Calculated properties

clean anatase TiO2(101) surface, surface Ti atom (bonded to 5 O, and to O of the adsorbate; 0.9 Å below the adsorbate-free surface's top heavy atom; one of 2 alike) beside intact adsorbed Mo(CO)6, adsorbate coverage of 0.86 per nm²; r2SCAN ΔSCF on r2SCAN+rVV10 geometries (remark: its lab check passed, but had no case like this; its calibration, in a metal, may not carry over; less sure, as electrons probably drifted into a level that the hole pulls down; less sure for a transition metal in a compound); core-level Ti 2p3/2 binding energy (from the vacuum level of the adsorbate-free surface, calibrated to one measured line) 463.26 eV
Mo(110)-(2×1) with 0.5 ML of O in threefold hollow sites, O atom (bonded to C, and to 2 Mo of the surface; one of 2 alike) of intact adsorbed tricarbonyl(1,3-cyclohexadiene)ruthenium, adsorbate coverage of 0.89 per nm²; PBEsol ΔSCF on r2SCAN+rVV10 geometries (remark: its lab check passed, but had no case like this; a bond of the surface opens); core-level O 1s binding energy (from the Fermi level, calibrated to one measured line) 531.66 eV
wz-Zn0.67Mg0.33O alloyed with Se at an anion fraction of 8.33%, zero stress, single Zn32Mg16O44Se4 SQS, homogeneous polarization switching via the nonpolar h-BN-like phase; HSE06 on r2SCAN+rVV10 geometries (remark: not checked against measurements); switching barrier 125.6 meV per formula unit
IrAl [Pm-3m], vacancy-mediated Cu diffusion, Ir-site substitutional–vacancy pair, vacancy also on the Ir site; r2SCAN; Bader charge of Cu (in the lowest state) -0.64 e; magnetic moment of Cu (in the lowest state) 0 μB; relaxation volume (in the lowest state) -6.2 Å³; shortest Cu-Al distance (in the lowest state) 2.54 Å; shortest Cu-Ir distance (in the lowest state) 2.94 Å
amorphous In-Zn oxide (In:Zn = 1:5), O atom (bonded to 2 In and 2 Zn; 2.95 Å from the defect) at an O vacancy (charge 0; the missing O was bonded to 4 Zn; nearest metals Zn at 1.6 Å, Zn at 1.7 Å, Zn at 1.8 Å, Zn at 2.5 Å and In at 3.0 Å); r2SCAN (remark: not checked against measurements; a learned potential made the glass; it may ionize in a larger cell; with the core hole its sign may differ); initial-state O 1s binding-energy shift (relative to its element's mean in the defect-free film) 0.08 eV; initial-state O 1s binding-energy shift (relative to the same atom without the defect) 0.12 eV
beta-Ga2O3 [C2/m], Ag_{Ga}, charge +1, spin 1/2, on the Ga site with 6 O at a mean 2.00 Å, about C1 symmetry, nucleus: Ga with 6 O at 1.93 to 2.04 Å, 4.97 Å from the atom with the most spin; DD-PBE0 on HSE06 geometries; quadrupole coupling eQVzz/h of ⁶⁹Ga 11.2 MHz; net spin on the atom (in its Voronoi cell) -0.001 electrons
InGaZnO4 [P2/m], F_{i}-Li_{Zn} pair, no cation disorder, net spin moment per supercell 1 μB in charge state -1 and 0 μB in charge state -2; HISS + one-dimensional multiphonon theory with HSE06 coupling (remark: the pair isn't bound at some charges; such values missed their lab check badly, and real capture can be far faster); direct multiphonon capture cross-section at 300 K (electron capture at charge -1) 2.5e-17 cm²
RhCl(PF3)2* + B* → Rh(PF3)2* + BCl* on Rh(111) predosed to 23.5 B per nm², surface cell area 1.57 nm²; r2SCAN+rVV10//rev-vdW-DF2 (remark: the same calculation in rev-vdW-DF2 missed its lab check on clean surfaces' barriers; the surface itself rearranges; a bond is so stretched that an adsorbate may be little more than its pieces; the layer rearranges into a higher form than its reference, and a lower one may exist; it may split as it lands; the layer has a lower arrangement that the search missed; the barrier may be far too high, as the path may not begin at the reactant's lowest pose; the search may have missed a lower arrangement of the layer; the slab's lower magnetic state isn't used); activation barrier from the separately adsorbed reactants 1.26 eV
Al(CH3)2Cl* + NiCl2* → Al(CH3)2Cl2* + NiCl* on Ni2Al3(10-11) (Al termination); r2SCAN+rVV10//rev-vdW-DF2 (remark: the same calculation in rev-vdW-DF2 missed its lab check; a lower path, on which other bonds change too, may exist); activation barrier from the separately adsorbed reactants 1.02 eV
the reaction WOCl4* → WOCl3* + Cl* on Si-terminated tetragonal WSi2(112) precovered with 14.5 Si per nm², 1.24 nm² cell; harmonic transition-state theory on RPBE//rev-vdW-DF2 (remark: the surface itself rearranges; the layer rearranges into a lower form than its reference; the search may have missed a lower arrangement of the layer; the barrier may be too low, as DFT didn't follow the whole path); log10 of the forward rate constant in s⁻¹ (200 °C) 11.9; log10 of the forward rate constant in s⁻¹ (300 °C) 12.0; log10 of the forward rate constant in s⁻¹ (400 °C) 12.1; log10 of the backward rate constant in s⁻¹ (300 °C, per site at unit coverages) -1.9; log10 of the reaction probability per collision from the gas (300 °C) -4.8
2H-MoS2 [P63/mmc], N_{S}-Cl_{S} pair, 2H polytype, at the measured lattice, charge -1, Cs symmetry, local vibrational mode: the highest of 4; RPBE; harmonic wavenumber 583 cm-1
amorphous In-Zn oxide (In:Zn = 1:2), O atom (bonded to 3 In and 1 Zn at 1.98 to 2.18 Å), defect-free, quenched sample 3; r2SCAN (remark: such values missed their lab check; a learned potential made the glass); quadrupole coupling C_Q of ¹⁷O -1.85 MHz; field-gradient asymmetry η 0.57
CoAl [Pm-3m], Br bound to the Co vacancy, Br coordinated by 8 Al and 6 Co, vacancy formation energy included, Br referenced to Br2 gas and removed Co to elemental Co; r2SCAN (remark: not checked against measurements; run without spin, though r2SCAN would give the crystal moments); solution energy (without zero-point energy) 6.16 eV; solution energy (with zero-point energy) 6.18 eV
single Ti adatom at a close-packed step of Nb(110); RPBE (remark: the same calculation in r2SCAN+rVV10 missed its lab check on barriers; functionals disagree on its spin; the slab's magnetism may be an artefact); hopping barrier on the upper terrace 0.132 eV; hopping barrier along the step's foot 0.296 eV; barrier for descending the step by a hop, from its upper edge 1.164 eV; Ehrlich-Schwoebel barrier by a hop (descent saddle less terrace saddle) 0.952 eV; barrier for descending the step by exchange, from its upper edge 0.535 eV; Ehrlich-Schwoebel barrier by exchange (descent saddle less terrace saddle) 0.323 eV
hexagonal La2O3, clean (0001) surface, ordered monolayer of the carboxylic acid C11H5F17O2 (R-COOH → RCOO* + H*, R = 1H,1H,2H,2H-perfluorodecyl, H* on a surface anion); optB88-vdW on rev-vdW-DF2 geometries (remark: not checked against measurements; a small difference, which magnifies errors; at one density or more, includes a rearrangement of the surface); reaction energy per added molecule (on going from 2.49 to 2.99 per nm², negative if favourable) -2.7 eV; reaction energy per added molecule (on going from 2.99 to 3.74 per nm², negative if favourable) -3.9 eV
hydroxylated bixbyite In2O3(111), with 3.4 bridging OH per nm², reaction O-H* + WF6 → O-WF5* + HF (first ligand exchange), 1.78 nm² cell; rev-vdW-DF2//r2SCAN+rVV10 (remark: not checked against measurements; other bonds change too); adsorption energy before reaction (negative if bound) -1.58 eV; reaction energy (from the separated reactants to the separated products) -0.76 eV; reaction energy (from the separated reactants to the adsorbed products, before desorption) -1.67 eV; desorption energy of the gaseous product 0.91 eV
amorphous In-Ga-O with In:Ga = 1:5, O atom (bonded to 1 In and 2 Ga; 3.13 Å from the defect) at interstitial H (charge -1; as a hydroxyl; nearest metals Ga at 2.5 Å, In at 2.7 Å, Ga at 2.7 Å, Ga at 2.9 Å and Ga at 2.9 Å); LAK on r2SCAN geometries (remark: such values missed their lab check; a learned potential made the glass; metals trap two of the electrons, and in HSE06 such forms are almost never as stable as charge +1); quadrupole coupling C_Q of ¹⁷O 4.81 MHz
OH-terminated α-cristobalite SiO2(101) with 4.9 single Si-OH groups per nm², band of the Hf-O stretch of OH bonded to Hf and Ta (mixed with the Ta-O stretch of OH bonded to Hf and Ta; one mode per cell) at the reacting site after the step Ta-O-H* + HfCl4 → Ta-O-HfCl3* + HCl (earlier: TaCl5 binds at O-H and loses Cl as HCl, then H2O replaces the grafted group's Cl with OH, releasing HCl (four times)), cell area 1.6 nm²; PBEsol (remark: not checked against measurements; the product may have lower forms); infrared intensity (per cell, field normal to the surface) 0.6 km/mol
gaseous Ni(CNMe), name: (methyl isocyanide)nickel; binary-encounter-Bethe (BEB) theory on G0W0 levels//ωB97X-D3(BJ) (remark: not checked against measurements); peak total electron-impact ionization cross section 13.5 Å²; electron energy at the peak of the ionization cross section 88 eV
ScAl [Pm-3m], vacancy-mediated Y diffusion, starting from Y_Al + V_Al, lowest-energy pair with Y moved to the Sc site; r2SCAN; Bader charge of Y (at the transition state) 1.13 e; magnetic moment of Y (at the transition state) 0.13 μB; relaxation volume (at the transition state) 29.7 Å³; shortest Y-Al distance (at the transition state) 2.77 Å; shortest Y-Sc distance (at the transition state) 3.05 Å
dissociation of adsorbed HCl into adsorbed Cl and H on Si-terminated NiSi2(111) precovered with 5.2 Cl per nm², surface cell area 1.15 nm²; rev-vdW-DF2; Cl-H distance in the transition state (breaking bond) 1.51 Å; magnitude of the transition state's imaginary frequency (rigid slab) 631 cm-1; net Bader charge on the adsorbate in the transition state -0.20 e; zero-point correction to the forward barrier -0.11 eV
the reaction Ti(cyclo[CCHCHCHCHCH])* → Ti* + cyclo[CCHCHCHCHCH]* on Si/Ti-terminated C54-TiSi2(131) (axes a < b < c); rev-vdW-DF2 (remark: this method puts whole depositions too far uphill); reaction energy (each species adsorbed separately) 0.74 eV
shorted MIM capacitor with a wurtzite Al0.67Sc0.33N(0001) dielectric and W(110) electrodes, 8 cation planes thick, ordered alloy with zigzag chains of the rarer cation, bcc W strained to fit the film, abrupt single-domain model, with 1/3 N added for each outermost cation at its top interface, polarized toward the top interface; LDA on r2SCAN+rVV10 geometries (remark: not checked against measurements; includes any change in the interface's reconstruction); energy change from the stoichiometric interface (relative to N2 at 0 K, uncorrected) -2.49 eV per N added
dication [Pt(C3H4N2)2(H2O)2]²⁺ in water, square planar, singlet, ligand bound by 2 ring N, protonated at ring N ×2; ligand, in any protonation state: imidazole; ωB97M-V/SMD//B3LYP-D4 with no outer waters; Wiberg bond order from Pt to the ligand's ring N 0.52; Wiberg bond order from Pt to water 0.29